(001)-oriented W₄TiB₆ surface (Cmmm, no. 65), terminated by W₂B₄ over TiW₂B₂; r2SCAN; E_vac − E_F: 5.0 eV
Ga₂MgGeN₄ (I-42m, no. 121), self-trapped electron polaron; r2SCAN (remark: no self-trapped carrier was found); self-trapping energy: 0.00 eV
hexagonal tungsten bronze-type aluminium trifluoride, Mg-for-Al substitution, 4a site at (0, 0, 0); HSE06 (remark: further charges may be stable); (0/−) thermodynamic transition level above the valence band edge: 1.04 eV; (0/−) thermodynamic transition level below the conduction band edge: 9.22 eV
zinc-blende indium monophosphide, Si-N pair (Si_In–N_P); r2SCAN; E_rel (lowest found at r = 4.9 Å, q = +1, zero at the nearest pair): -0.09 eV